Calculated properties

| Crystal | Symmetry | Case | Functional | Calculated electronic band gap [eV] |
|---|---|---|---|---|
| Hg2SiTe4 | I-4, tetragonal | - | HSE06 with spin-orbit coupling | 0.98 |
| Ca2Pt2Ga | Immm, orthorhombic | - | DFT (r2SCAN) | 0.00 |
| LiGa3 | I4/mmm | no spin | DFT (r2SCAN) | 0.00 |
| CsSnF3 | Pnma | - | DFT (r2SCAN) | 4.12 |